Calculated properties

* KTi2F7 (P2/m): r²SCAN+U field gradient Vzz (K) -2.05 ×10²¹ V/m², field gradient's asymmetry (K) 0.60, quadrupole coupling size (K) 2.98 MHz, highest NQR line (K) 1.58 MHz, field gradient Vzz (Ti) 7.27 ×10²¹ V/m², field gradient's asymmetry (Ti) 0.08
* RuNb2B2 (P4/mbm): r²SCAN field gradient Vzz (Nb) 3.09 ×10²¹ V/m², field gradient's asymmetry (Nb) 0.65, quadrupole coupling size (Nb) 23.9 MHz, highest NQR line (Nb) 3.84 MHz, field gradient Vzz (Ru) 1.42 ×10²¹ V/m², field gradient's asymmetry (Ru) 0.00
* Zr3NiRu2Ga3 (P-62m): r²SCAN field gradient Vzz (Ga) 3.33 ×10²¹ V/m², field gradient's asymmetry (Ga) 0.42, quadrupole coupling size (Ga) 13.8 MHz, highest NQR line (Ga) 7.08 MHz
* GaPoBr (Pnnm): r²SCAN+rVV10 field gradient Vzz (Br) 35.0 ×10²¹ V/m², field gradient's asymmetry (Br) 0.02, quadrupole coupling size (Br) 261 MHz, highest NQR line (Br) 131 MHz
* NpCs2Br6 (Fm-3m): r²SCAN+U field gradient Vzz (Cs) 0.00 ×10²¹ V/m², field gradient Vzz (Br) 7.96 ×10²¹ V/m², field gradient's asymmetry (Br) 0.00, quadrupole coupling size (Br) 59.4 MHz, highest NQR line (Br) 29.7 MHz
* WAgCl6 (P-1): r²SCAN+U+rVV10 field gradient Vzz (Ag) -3.02 ×10²¹ V/m², field gradient's asymmetry (Ag) 0.82, field gradient Vzz (W) 26.3 ×10²¹ V/m², field gradient's asymmetry (W) 0.26
* MoSn3F9 (Cc): r²SCAN+U field gradient Vzz (Mo) 2.17 ×10²¹ V/m², field gradient's asymmetry (Mo) 0.18, quadrupole coupling size (Mo) 1.16 MHz, highest NQR line (Mo) 0.344 MHz
* SnRh5As (P4/mmm): r²SCAN field gradient Vzz (Sn) -3.28 ×10²¹ V/m², field gradient's asymmetry (Sn) 0.00, field gradient Vzz (As) 5.07 ×10²¹ V/m², field gradient's asymmetry (As) 0.00, quadrupole coupling size (As) 38.2 MHz, highest NQR line (As) 19.1 MHz